Calculations on the trigonal WMo2 (0001) surface [P-3m1] (10.9 Å slab) with DFT-LDA (remark: doubtful: it includes the strain energy of another functional's geometry) yield a surface energy of 3.44 J/m^2.

With DFT-LDA, we obtain for the tetragonal HfTiN2 (110) surface [P4/mmm] (6.6 Å slab) (remark: doubtful: it includes the strain energy of another functional's geometry) a surface energy of 1.74 J/m^2.

With PBE+D4, we obtain for the alpha-cristobalite-like CO2 (001) surface (5.6 Å slab) (remark: doubtful: it includes the strain energy of another functional's geometry) a surface energy of -0.46 J/m^2.

Calculations on the ε-FeSi-type NiSi (001) surface (4.5 Å slab) with vdW-DF2 (remark: doubtful: it includes the strain energy of another functional's geometry) yield a surface energy of 0.49 J/m^2.

Calculations on the trigonal CSi3 (11-20) surface [P3m1] (5.1 Å slab) with DFT (r2SCAN) yield a surface energy of 1.06 J/m^2.

With DFT (PBE), we obtain for the (110) surface of Fe3Co2Al [P4/mmm] (3.9 Å film) (remark: doubtful: it includes the strain energy of another functional's geometry) a surface energy of 1.98 J/m^2.

Calculations on the (111) surface of cubic Ag2O [Pn-3m] (5.4 Å film) with PET-MAD-S 1.6+D3(BJ) (machine-learned potential) yield a surface energy of 0.85 J/m^2.

With DFT (PBE), we obtain for the vacancy-ordered double perovskite Rb2WCl6 (111) surface [Fm-3m] (5.7 Å slab) (remark: doubtful: it includes the strain energy of another functional's geometry) a surface energy of 0.10 J/m^2.

Calculations on the rhombohedral PdAu (11-20) surface [R-3m] (8.4 Å slab) with PET-OMAD-S (machine-learned potential) yield a surface energy of 1.61 J/m^2.

Calculations on the (11-20) surface of Sn2SeTe [R-3m] (6.5 Å film) with DFT (PBE) (remark: doubtful: it includes the strain energy of another functional's geometry) yield a surface energy of 0.40 J/m^2.

Calculations on the monoclinic Ni3In2Sb2 (001) surface [C2/m] (5.1 Å slab) with DFT (PBE) yield a surface energy of 0.76 J/m^2.

With rev-vdW-DF2, we obtain for the orthorhombic SnPbGe2 (100) surface [Pmn21] (6.6 Å slab) (remark: doubtful: it includes the strain energy of another functional's geometry) a surface energy of 0.63 J/m^2.